DFT results

| Crystal | Space group | System | Theory | Result |
|---|---|---|---|---|
| InScO3 | R3c | at 3 GPa | PBEsol | total (electronic + ionic) dielectric constant 15.8 |
| MnPb2S3 | C2/m | +0.8% (100) biaxial strain | PBEsol | maximum local spin moment 4.170 μ_B; strain-induced change in total energy 0.784 meV/atom; avg. in-plane stress (+ = tension) 0.715 GPa |
| IrPd3 | Pm-3m | - | PW91 | density of states within about 0.2 eV of the Fermi energy 1.459 states/eV per atom |
| AlScLa2O6 | P4/mmm | at 4 GPa | PBE | calculated lowest direct band-gap energy E_dir 3.060 eV |